According to DFT (PBEsol), a (001)-oriented surface of tetragonal GeO2 (slab thickness = 4.4 Å) has a CBM depth below vacuum of 6.48 eV.